## otherwise clean Si (001)-2×1 surface with −3.0% in-plane lattice strain, reaction SiH2* → SiH* + H* (decomposition of an adsorbed fragment; the group's H moves to a surface Si atom that is two bonds from its site) bridging the two atoms of one dimer (Si and Si), periodic surface cell, 2.22 nm²
transition-state theory on r²SCAN+rVV10 results
remark: this method missed its lab check on barriers; the path was followed in a higher electronic state
log₁₀ of the first-order rate constant for barrier crossing at 400 °C, in s⁻¹: 5.4
log₁₀ of the first-order rate constant for barrier crossing at 600 °C, in s⁻¹: 7.2
log₁₀ of the first-order rate constant for barrier crossing at 800 °C, in s⁻¹: 8.3
log₁₀ of the first-order rate constant for barrier crossing at 1000 °C, in s⁻¹: 9.0